DFT results

According to PET-MAD-S 1.6 (machine-learned potential), cubic K₂Sn₂O₃ (+1.6% biaxial strain in the (111) plane) has an energy difference ΔE with respect to the unstrained lattice of 1.915 meV atom⁻¹ and an average in-plane stress (tensile positive) of 0.878 GPa. According to r2SCAN+D4, tetragonal ordered HgSe₀.₈Te₀.₂ (space group I4̄m2) (+2% uniaxial strain along [001]) has an energy difference ΔE with respect to the unstrained lattice of 0.753 meV atom⁻¹ and a uniaxial stress σ (positive in tension) of 0.410 GPa. According to MACE-MPA-0 (machine-learned potential), monoclinic CuIn₂Al₃O₈ (space group Cm) (-1% biaxial strain in the (001) plane) has an energy difference ΔE with respect to the unstrained lattice of 1.614 meV atom⁻¹ and an average in-plane stress (tensile positive) of -2.278 GPa. At the SevenNet-0+D3(BJ) (machine-learned potential) level, orthorhombic ordered CuIn₀.₅Ga₀.₅O₂ (space group Pmma) (+1.5% uniaxial strain along [001]) shows an energy difference ΔE with respect to the unstrained lattice of 1.240 meV atom⁻¹ and a uniaxial stress σ (positive in tension) of 2.120 GPa. At the vdW-DF-cx level, In3GaAs4 (space group P-43m) (-0.8% uniaxial strain along [111]) shows an energy difference ΔE with respect to the unstrained lattice of 0.371 meV atom⁻¹ and a uniaxial stress σ (positive in tension) of -0.618 GPa. At the PET-MAD-S 1.6 (machine-learned potential) level, pseudobrookite-type magnesium dititanate (+2% biaxial strain in the (001) plane) shows an energy difference ΔE with respect to the unstrained lattice of 9.629 meV atom⁻¹ and an average in-plane stress (tensile positive) of 6.628 GPa. According to PET-OMat-S (machine-learned potential), dhcp elemental silver (+2.4% biaxial strain in the (0001) plane) has an energy difference ΔE with respect to the unstrained lattice of 7.502 meV atom⁻¹ and an average in-plane stress (tensile positive) of 2.638 GPa. According to PET-OMat-S (machine-learned potential), monoclinic Na₆LiAgS₄ (space group C2/m) (-2% biaxial strain in the (010) plane) has an energy difference ΔE with respect to the unstrained lattice of 3.209 meV atom⁻¹ and an average in-plane stress (tensile positive) of -1.112 GPa.